Calculated properties

When a surface Hf atom (bonded to 6 O, and to O of the adsorbate; 1.6 Å below the adsorbate-free surface's top heavy atom; one of 2 alike) beside intact adsorbed RuO4 on hydroxylated m-HfO$_2$($\bar{1}$11) slab with 2.3 singly coordinated and 2.3 bridge-bonded OH groups per nm² of surface (coverage 0.76 per nm²) is calculated with r2SCAN ΔSCF on r2SCAN+rVV10 geometries (remark: its lab check passed, but had no case like this; less sure for a transition metal in a compound), the Hf 4f7/2 CLS relative to the substrate component is -0.03 eV, the Hf 4f7/2 CLS in the initial-state approximation, relative to the substrate peak is -0.13 eV and the final-state term of ΔE$_B$(Hf 4f7/2) relative to the substrate peak is 0.10 eV.

We ran r2SCAN ΔSCF on r2SCAN+rVV10 geometries on a Hf atom (in C10H26HfN3; bonded to 3 N, and to 2 O of the surface) of the adsorbed product of the step O-Hf(NEt2)3* → O-Hf(NHEt)(NEt2)2* + CH2=CH2 (earlier: Hf(NEt2)4 binds at O-H and loses NEt2 as HNEt2) on α-cristobalite SiO$_2$(101) surface with 4.9 single silanol groups per nm² (coverage 0.61 per nm²) (remark: not checked against measurements; the product may have lower forms; less sure for a transition metal in a compound) and found that its core-level Hf 4f7/2 binding-energy shift (relative to Hf bonded to 4 N in gaseous Hf(NEt2)4) is 0.87 eV, its initial-state part of the Hf 4f7/2 shift (relative to Hf bonded to 4 N in gaseous Hf(NEt2)4) is 1.21 eV and its final-state (screening) part of the Hf 4f7/2 shift (relative to Hf bonded to 4 N in gaseous Hf(NEt2)4) is -0.34 eV.

We ran r2SCAN ΔSCF on r2SCAN+rVV10 geometries on a Hf atom (bonded to 10 C and 2 Cl, and to 2 Mo of the surface) of intact adsorbed HfCp2Cl2 on bare Mo(110) surface (coverage 0.89 per nm²) (remark: not checked against measurements; at best metastable, as a reacted form is lower; less sure for a transition metal in a compound) and found that its core-level Hf 4f7/2 binding-energy shift (relative to Hf bonded to 2 Cl and 10 C in gaseous HfCp2Cl2, after adding the adsorbate-free surface's work function) is -1.21 eV, its initial-state part of the Hf 4f7/2 shift (relative to Hf bonded to 2 Cl and 10 C in gaseous HfCp2Cl2, after adding the adsorbate-free surface's work function) is 1.36 eV and its final-state (screening) part of the Hf 4f7/2 shift (relative to Hf bonded to 2 Cl and 10 C in gaseous HfCp2Cl2, after adding the adsorbate-free surface's work function) is -2.57 eV.

When a Hf atom (in Cl3Hf; bonded to 3 Cl, and to 2 O of the surface) of the adsorbed product of the step O-H* + HfCl4 → O-HfCl3* + HCl on (2×1)-reconstructed Ge(100) surface with one Ge–OH and one Ge–H per dimer, all Ge–OH on the same side of the row (coverage 0.78 per nm²) is calculated with PBEsol ΔSCF on r2SCAN+rVV10 geometries (remark: not checked against measurements; the product may have lower forms; less sure, as electrons probably drifted into a level that the hole pulls down; less sure for a transition metal in a compound), the hafnium 4f7/2 core-electron binding energy shift (ΔCEBE) from Hf bonded to 4 Cl in gaseous HfCl$_4$ is -2.90 eV.